Calculated properties

DFT (PBEsol) run on SnCs₄GeBr₁₂ in R-3m finished: average electron effective mass = 0.37 m₀
DFT (PBEsol) run on TaKRb₂O₈ in I-42m finished: average electron effective mass = 1.44 m₀
DFT-LDA run on Zn₄CdS₅ in R3m, +2% uniaxial strain along [0001], other dimensions held finished: average electron effective mass = 0.15 m₀
r2SCAN meta-GGA run on Zr₂SnBaO₆ in Pmm2, +1% biaxial strain in the (001) plane finished: average electron effective mass = 0.89 m₀